Computed values

With PBEsol, we obtain for the (101) surface of tetragonal Sr2Sb2Te (I4/mmm) (12.5 Å film) (remark: doubtful) a N(E) within ~0.2 eV of E_F of 0.116 states/eV per atom.
Calculations on orthorhombic MgAl2Te4 (Ama2) with MS2 (remark: doubtful: it includes the strain energy of another functional's geometry) yield an enthalpy of formation of -0.60 eV per atom.
With r²SCAN+D4, we obtain for the (110) surface of orthorhombic strontium carbonate (SrCO3) (Ama2) (8.0 Å film) an electron affinity (EA) of 1.11 eV.
Calculations on a nanosheet of HfNb2Se6 with HISS yield a WF of 5.52 eV.
Calculations on neutral V_{Ag} (next to 9 Ag and 3 In) in trigonal Au3Ag5In4 (P3m1) (48-atom cell, from the pure elements) with PBEsol yield a defect formation enthalpy ΔH_f of 0.70 eV.
Calculations on neutral V_{Te} (site 6 of 6) in trigonal BeHg2Te3 (P3m1) (36-atom cell) with HSE06 (remark: doubtful) yield a theoretical maximum gap around the Fermi energy of 0.455 eV.
With HISS, we obtain for the (11-20) surface of hexagonal Na6AsBi (P-6m2) (13.1 Å film) a theoretical lowest direct bandgap of 0.544 eV.
Calculations on the (100) surface of tetragonal LaIr2SnSb (P4/nmm) (6.6 Å film) with HSE06 yield a N(E) within ~0.2 eV of E_F of 0.575 states/eV per atom.